Q: What does transition-state theory on optB88-vdW//r²SCAN+rVV10 (no better than guessing on published processes) give for the initial uptake of bis(ethylcyclopentadienyl)ruthenium after the inhibitor ethanol (100 Pa; a full layer wherever it stays) on bare Co(0001) against SiOCH (modelled by methylated amorphous SiO2 with 2.8 Si-CH3 and 1.4 OH per nm²) (precursor partial pressure 10 Pa) (remark: r2SCAN+rVV10 missed its lab check on sticking probabilities; first steps on ideal surfaces, not a film's selectivity; one patch of a glass that a learned potential made; the limits are for a further step that takes 1 s or no time; the slab may have a lower form; this approach missed its lab check on selectivity; uptake on Co(0001) is rough; uptake on SiOCH is rough)?
A: The lower limit of the common logarithm of the Co(0001)-to-SiOCH uptake-rate ratio at 150 °C is -13.5 and the upper limit of log10 of the uptake rate on Co(0001) over that on SiOCH at 150 °C is -9.9.